Simulation summary

formula  symmetry  case  method  remark  ¹³C Fermi contact term a [MHz]  dipolar part of the ¹³C hyperfine interaction, (A∥ − A_iso)/2 [MHz]  local spin population from Voronoi analysis [electrons]
diamond (carbon)  -  Mg_C–Ge_C pair, charge -1, spin 1/2, about Cs symmetry, nucleus: C with 4 C at 1.51 to 1.55 Å, 4.37 Å from the atom with the most spin, mean of 2 alike  PBEsol on HSE06 geometries  -  15.4  1.07  0.014
3C-silicon carbide  F4̄3m  Ir_Si, 3C polytype, charge 0, spin 1/2, about Cs symmetry, nucleus: C with 4 Si at 1.88 to 1.89 Å, 4.77 Å from the atom with the most spin, mean of 2 alike, the highest in isotropic coupling's size of 4 such  PBEsol on HSE06 geometries  probably depends on the cell's size  13.8  0.56  0.008